Calculated properties

wurtzite aluminum nitride, complex of a Li dopant on an Al site and an O dopant on a N site (Li(Al)–O(N)), charge +1, spin 1, about Cs symmetry, nucleus: N with 4 Al at 1.88 to 1.90 Å, 2.93 Å from the atom with the most spin, mean of 2 alike by HSE06 hybrid DFT → l = 1 component of the spin population in the atom's PAW sphere 0.030 electrons
ordered Hf0.5Zr0.5O2 (Pc, monoclinic), complex of a La dopant on a Hf site and a W dopant on a Hf site (La(Hf)–W(Hf)), polar orthorhombic phase, Hf and Zr in alternate (001) planes, charge -2, spin 3/2, about C1 symmetry, nucleus: O with 2 Zr at 2.06 to 2.19 Å, 1 W at 2.16 Å and 1 La at 2.47 Å, 2.16 Å from the atom with the most spin by r2SCAN on HSE06 geometries → ¹⁷O CQ -1.38 MHz, Voronoi atomic spin population ρ 0.082 electrons
reaction Al(CH3CH(CH2)CH3)3* → Al(CH3CH(CH2)CH3)2* + CH3CH(CH2)CH3* on Al-terminated RuAl(100) precovered with 1.9 tmm per nm², 1.61 nm² cell, tmm: trimethylenemethane by rev-vdW-DF2 (remark: this method missed its lab check on clean surfaces' barriers) → reaction barrier measured from the adsorbed reactant 0.80 eV
wurtzite Ga0.67Sc0.33N(0001) film sandwiched between N-terminated HfN(111) electrodes under short-circuit conditions, ferroelectric: 8 cation layers, single domain, ordering: zigzag minority-cation chains, electrodes: rock-salt HfN strained to the ferroelectric, interfaces: abrupt by LDA on r2SCAN+rVV10 geometries (remark: not checked against measurements; an electrode reconstructed) → out-of-plane electric field in the film (negative when opposite to the polarization) -7.9 MV/cm